DFT results

Cd2 Cs1 F6 Rb1 in P4/mmm, #123 was studied in r²SCAN, where its nearest neighbours (Cd–F) equals 2.20 Å, its nearest neighbours (Rb–F) equals 3.10 Å and its nearest neighbours (Cs–F) equals 3.14 Å. Within r2SCAN+rVV10, C1 S1 Se1 Ta2 in P3m1, #156 is found to have a plasma frequency of 3.47 eV, a rms Fermi velocity of 6.46 ×10⁵ m/s, a resistivity times mean free path of 27.7 ×10⁻¹⁶ Ω m², a lowest plasma frequency of 0.78 eV, a highest plasma frequency of 4.22 eV and a resistivity times mean free path along best axis of 18.8 ×10⁻¹⁶ Ω m².